Simulation summary

W on Rh(111)-supported pseudomorphic bilayer Ir (one adatom) | r2SCAN+rVV10 (remark: this method missed its lab check on metal adatoms; the program warned about an electronic state; the slab's magnetism may be an artefact; the added element's arrangement is assumed) | adsorption energy referenced to the isolated gas-phase atom (negative if bound): -6.671 eV
F-decorated O vacancy near the interface of amorphous HfO₂ on amorphous SiO₂ (interface model 2), distance from interface 1 into the amorphous HfO₂: 1.0 Å | r2SCAN (remark: one site in one model; not checked against measurements) | energy released on binding a free F atom, with the defect in charge state +1 both before and after: 7.24 eV | dissociation energy for release of a free F atom, EF = E_CBM of a-HfO₂: 5.91 eV
gaseous TeMe(NHtBu), name: (tert-butylamido)(methyl)tellurium | binary-encounter-Bethe (BEB) theory on G0W0 levels//ωB97X-D3(BJ) (remark: not checked against measurements) | electron energy at the peak of the ionisation cross section: 66 eV
a single Pd adatom at a B step (with a triangular microfacet) of Ti(0001) | RPBE | step-foot site energy referenced to the terrace: -0.210 eV
the reaction SiH(CH3)3* → Si(CH3)3* + H* on Ir(111) precovered with 7.8 Cl per nm², 1.03 nm² cell | harmonic transition-state theory on RPBE//rev-vdW-DF2 (remark: the search may have missed a lower arrangement of the layer; any barrier to entering the layer is left out; may be too fast, as any rise to the separated fragments isn't counted) | common logarithm of the reaction probability per surface collision from the gas phase at 300 °C, layer blocking not included: -21.3
P vacancy near the Al₂O₃/In-terminated InP(001) interface, 4.9 Å into the InP from interface 2, the lower cation-terminated (001) face of InP against Al2O3, at a site bonded to 4 In | r2SCAN (remark: one site in one model; one charge is only metastable; the same calculation in HSE06 missed its lab check) | energy of the +2/+1 transition level relative to the valence-band edge of InP: -0.32 eV
Dy2O3 [Ia-3], interstitial Ni | G0W0@r2SCAN + r2SCAN relaxation energies (remark: a lower state may be missing; less sure for a partly filled d or f shell; an unsure finite-size correction; the carriers may be the host's own; a charge may not be stable; the host's gap may be too narrow; not converged with the cell's size; not checked against measurements) | trap level Et − Ev (+4/+3): 0.43 eV
beta-Ga₂O₃, pair made of an oxygen vacancy and a carbon-for-oxygen substitution, O sites: CN = 3 to Ga, d_avg = 1.91 Å, and CN = 4 to Ga, d_avg = 2.01 Å, M = 0 μB (q = +2), 1 μB (q = +1), metastable at q = +2 | HSE06 (remark: one charge is never the lowest (negative U)) | trap level Et − Ev (+2/+1): 1.79 eV | trap depth Ec − Et (+2/+1): 2.41 eV
an extra Ga atom in amorphous HfO2, charge 0, mean over cells' lowest sites | r2SCAN (remark: a learned potential made the glass; charge or spin leaves the guest in some cells) | electrons lost by Ga according to Bader charge analysis: 0.52 e | total spin moment of the cell: 1 Bohr magnetons
otherwise unpassivated InN(10-10) surface, reaction GaCl2* → GaCl* + Cl* (decomposition of an adsorbed fragment; the group's Cl moves to a surface In atom that is three or more bonds from its site, and its Ga atom bonds to a surface N atom that is two bonds from its site) at two bonded surface atoms (In-H and N-GaCl2), periodic surface cell, 1.61 nm² | transition-state theory on rev-vdW-DF2//r2SCAN+rVV10 (remark: r2SCAN+rVV10 missed its lab check on barriers; the surface rearranged as it relaxed) | log10[k(400 °C)/s⁻¹], starting from the first state of the path: 11.3 | log10[k(550 °C)/s⁻¹], starting from the first state of the path: 11.6 | log10[k(700 °C)/s⁻¹], starting from the first state of the path: 11.8
isolated slab with 6 metal-atom layers built from bulk P21/c HfO₂ in the (111) orientation, bare, doped with 2 N for O and 1 O vacancy per 49 Å² cell, dopants in the outermost cation layer | one-shot HSE06 on r2SCAN+rVV10 orbitals and geometries (remark: the same calculation in r2SCAN+rVV10 missed its lab check) | segregation energy relative to dopants at the film center (negative when segregation is favored): -0.558 eV per N
HfO2/SiO2 on Si(110), Hf atom (bonded to 6 O at 1.96 to 2.16 Å; 5.5 Å from the defect's centre; 1.4 Å into the amorphous HfO2 from the SiO2/HfO2 interface nearest the channel's lower face) at interstitial H (charge +1; 1.5 Å into the amorphous SiO2 from the Si/SiO2 interface at the channel's lower face) in a stack | r2SCAN ΔSCF on HSE06 geometries (remark: atoms' shifts narrowly missed their lab check; one small model of the interface; a final state kept from drawing electrons into an empty level; the frozen core made Hf's shifts 21% too large in test molecules) | ΔEB(Hf 4f) referenced to the average line position inside the a-HfO₂ layer without the defect: 0.17 eV
amorphous multicomponent oxide with In, Ga and Zn cations in a mole ratio of 2:1:2, O atom (neighbours Ga at 1.87 Å (which has 4 O), Zn at 2.04 Å (4 O), In at 2.14 Å (5 O), In at 2.38 Å (6 O)), defect-free quenched configuration #5, spectral broadening 1 eV, measured ZnO peak used as the energy calibration standard | LAK with a full core hole on r2SCAN geometries (remark: not checked against measurements; a learned potential made the glass) | σ_peak of the O K-edge absorption (single peak): 1.40 Mb
amorphous multicomponent oxide with In, Ga and Zn cations in a mole ratio of 5:1:6, hydroxyl's O at interstitial H (charge -1; with two electrons trapped on metals) | HSE06 on r2SCAN geometries (remark: such values missed their lab check; a learned potential made the glass; most sites may ionize in a larger cell; some sites aren't minima in HSE06; most sites include a lasting rearrangement of the glass; most sites are probably less stable than at charge +1) | ¹⁷O NMR quadrupolar coupling magnitude abs(C_Q), averaged over the 8 sites with 1 O–In and 1 O–Zn bonds each: 6.02 MHz | ¹⁷O NMR quadrupolar coupling magnitude abs(C_Q), averaged over the 7 sites with 1 O–In and 2 O–Zn bonds each: 5.48 MHz
Ga-Zn-O in the amorphous phase (Ga:Zn at. ratio 1:2), Ga atom (bonded to 4 O; 3.93 Å from the defect) at an O vacancy holding two H (charge +2; as one H on metal and a hydroxyl; the missing O was bonded to 1 Ga and 3 Zn; nearest metals Ga at 1.7 Å, Zn at 2.3 Å, Zn at 2.8 Å, Zn at 3.0 Å and Zn at 3.4 Å) | LAK on r2SCAN geometries (remark: such values missed their lab check; a learned potential made the glass) | C_Q(⁷¹Ga): 15.3 MHz
GaP (F-43m) with Sn on 1.56% of the Ga sites (3.9×10²⁰ cm⁻³), periodic array of neutral dopants, at the undoped r2SCAN lattice, no spin-orbit coupling | LAK on r2SCAN geometries (remark: the same calculation in HSE06 missed its lab check; the sampled k-points may miss some valleys) | optical effective mass of the undoped host with the same number of electrons added in a jellium background: 0.401 mₑ | bare free-carrier plasmon energy of the impurity-free host with the same number of added electrons in jellium: 1.15 eV
individual Bi atom on an uncovered GaN(10-10) substrate | rev-vdW-DF2 (remark: the same calculation in r2SCAN+rVV10 missed its lab check on metal adatoms) | adsorption energy referenced to the isolated gas-phase atom (negative if bound): -2.272 eV
amorphous InGaZnO4 with 6.9 OH per nm², band of the Ga-O stretch of O bonded to Ga and Si (mixed with the antisymmetric Si-Cl stretch of Cl bonded to Si; the lower in wavenumber of 2 such; one mode per cell) at the reacting site after the step O-H* + O-Si(SiCl3)Cl2* → (O)2Si(SiCl3)Cl* + HCl (earlier: Si2Cl6 binds at O-H and loses Cl as HCl; SiCl3 = trichlorosilyl), 1.2 nm² cell | r2SCAN+rVV10 (remark: one small patch, and a learned potential made the glass; the product may have lower forms) | avg. bond length (stretching bonds): 1.850 Å | axial component of the bond's Cartesian interatomic force constant: 12.5 eV/Å² | assigned motion's contribution to the vibrational band: 58 %
2×1-reconstructed Ge(100) slab with both atoms of every dimer singly H-terminated, F atom (in F2N; bonded to N; one of 2 alike) of reacted NF3 (split into F2N (on Ge) and F (on Ge)), adsorbed at a surface density of 0.78 × 10¹⁴ per cm² | r2SCAN+rVV10 (remark: other products may be lower) | F–N bond length: 1.43 Å | Δz above the uppermost heavy atom of the adsorbate-free surface: 2.3 Å
ZrHfO₄ [Pc, no. 7], yttrium-for-hafnium substitution, polar orthorhombic phase, Hf and Zr in alternate (001) planes, charge 0, spin 1/2, about C1 symmetry, nucleus: Hf with 7 O at 2.02 to 2.22 Å, 2.21 Å from the atom with the most spin | HSE06 (remark: a lower, rearranged state exists; the defect's images may have set the spin's place) | site spin magnetisation (Voronoi-cell integration): -0.018 electrons | local s-channel spin population (PAW-sphere projection): -0.001 electrons | atomic p spin population ρp (PAW sphere): -0.001 electrons | integrated d spin density inside the atomic PAW sphere: -0.018 electrons
atomic I adsorbed on Ru(0001) precovered with 1.3 dmpd per nm², 1.59 nm² cell, dmpd: 2,4-dimethylpentadienyl | RPBE//rev-vdW-DF2 (remark: the same calculation in rev-vdW-DF2 missed its lab check on clean surfaces; the clean surface's cell may differ in width) | E_ads − E_ads(clean surface), positive if weaker: 0.07 eV
quartz (SiO₂) [P3₂21, no. 154], pair made of a sulfur-for-oxygen substitution and a gallium-for-silicon substitution, charge 0, spin 1/2, about C1 symmetry, nucleus: O with 2 Si at 1.62 Å, 3.35 Å from the atom with the most spin | HSE06 | ¹⁷O HFC principal value Aii (lowest in magnitude): -3.34 MHz | oxygen-17 hyperfine interaction tensor eigenvalue with the middle absolute value: -3.37 MHz | ¹⁷O HFC principal value Aii (greatest in magnitude): -7.87 MHz | core-polarisation term of the isotropic ¹⁷O HFCC: 0.97 MHz
(0001)-oriented wurtzite-type ZnO between Re(0001) electrodes at zero bias, 8 cation planes, hcp Re clamped to the film's in-plane lattice parameter, single-domain film | PBEsol on r2SCAN+rVV10 geometries (remark: the same calculation in r2SCAN+rVV10 missed its lab check; an interface reacted; a band edge is near the Fermi level in r2SCAN+rVV10, so carriers may spill into the film; includes any change in the interface's bonding) | electron barrier with polarization pointing away from the electrode minus that with it pointing toward the electrode: -0.71 eV
rutile SnO₂ [P4₂/mnm, no. 136], phosphorus-for-oxygen substitution, spin-polarized, total moment 1 μB at charge state +4 and 0 μB at charge state +3 | HSE06 (remark: it has rearranged away from the named sites; one charge is never the lowest (negative U); the same atoms are lower as another defect; an unsure charge correction) | trap level Et − Ev (+4/+3): 2.45 eV | trap depth Ec − Et (+4/+3): 0.41 eV
amorphous In-Ga-Zn oxide (In:Ga:Zn = 1:2:1), O atom (bonded to 2 In, 1 Ga and 1 Zn; to 2 In and 1 Ga without the defect; 3.59 Å from the defect) at an O vacancy holding two H (charge +2; as one H on metal and a hydroxyl; the missing O was bonded to 2 Ga and 1 Zn; nearest metals Ga at 1.7 Å, Zn at 2.1 Å, Ga at 2.9 Å, Ga at 3.1 Å and Zn at 3.3 Å) | r2SCAN (remark: such values missed their lab check; a learned potential made the glass; includes a lasting rearrangement of the glass) | NQCC C_Q for ¹⁷O: 2.50 MHz | EFG tensor asymmetry: 0.69
solid Cr(C8H11N)(CO)3 (C8H11N has SMILES CN(C)c1ccccc1), molecular crystal, sp. gr. P-1, Z(primitive) = 4 | r2SCAN-D4//rev-vdW-DF2 (remark: the same calculation in rev-vdW-DF2 missed its lab check on differences between like compounds) | E_sub (no ZPE or thermal corrections): 118.5 kJ mol⁻¹ | latent heat of sublimation at 298 K: 112.3 kJ mol⁻¹ | D4 London dispersion contribution to the sublimation energy (no vibrations): 57.1 kJ mol⁻¹
amorphous In-Ga-Zn oxide (In:Ga:Zn = 1:4:1), Ga atom (bonded to 4 O; 2.92 Å from the defect) at an O vacancy holding two H (charge 0; as two H on metals; the missing O was bonded to 3 Ga; nearest metals Ga at 2.1 Å, Ga at 2.3 Å, Ga at 2.9 Å, Zn at 3.0 Å and Ga at 3.2 Å) | LAK on r2SCAN geometries (remark: such values missed their lab check; a learned potential made the glass; includes a lasting rearrangement of the glass) | C_Q(⁷¹Ga): -17.0 MHz
an extra Ir atom in amorphous SiBCN with 8% H, charge +1, Fermi level at mid-gap, mean over cells' lowest sites | r2SCAN (remark: not checked against measurements; the glass is a bond-switching model; the guest binds to a flaw of the glass in some cells; an electronic state is unsure; the glass settled further in some cells) | solution energy with respect to elemental bulk Ir: 0.41 eV | formation energy with μ_Ir set to the energy of an isolated Ir atom: -6.70 eV
adsorbed Zr monomer on the clean (001) surface of beta-Mo₂N | RPBE (remark: the same calculation in r2SCAN+rVV10 missed its lab check on metal adatoms) | adsorption energy referenced to the isolated gas-phase atom (negative if bound): -4.856 eV
Sn_3/ZnO(10-10) (wurtzite, bare surface), before reaction with the surface | r2SCAN+rVV10 (remark: this method missed its lab check) | total energy difference, heaped or upright configuration minus flat-lying configuration: 1.43 eV
Ga-Zn-O in the amorphous phase (Ga:Zn at. ratio 2:1), O atom (neighbours Ga at 1.83 Å (which has 3 O), Ga at 1.84 Å (4 O), Zn at 2.05 Å (4 O); 2.84 Å from the defect) at interstitial H (charge -1; as H on metal; nearest metals Ga at 1.6 Å, Zn at 2.1 Å, Zn at 2.8 Å, Ga at 2.9 Å and Zn at 3.5 Å) | LAK on r2SCAN geometries (remark: such values missed their lab check; a learned potential made the glass; usually not the lowest form at this charge; includes a lasting rearrangement of the glass; the sign means little, as η is near 1) | NQCC C_Q for ¹⁷O: 4.66 MHz | EFG tensor asymmetry: 0.94
thermal-mode ALD Mo on Mo(110) (precursor: Mo(CO)₆, co-reactant: N₂H₄), doses: 10 Pa for 2 s then 100 Pa for 10 s, with 5 s purges | a mean-field microkinetic model on rev-vdW-DF2 (worse than guessing on published processes) (remark: this model missed its lab check; the model has no sink for the precursor's carbon, so any that stays limits growth; saturation is unsure, as dense layers rebuild the surface; unlimited, CVD-like growth from an endless supply of gas, with solid MoN favoured; not yet steady) | net GPC (Mo, 400 °C): 22 atoms/nm²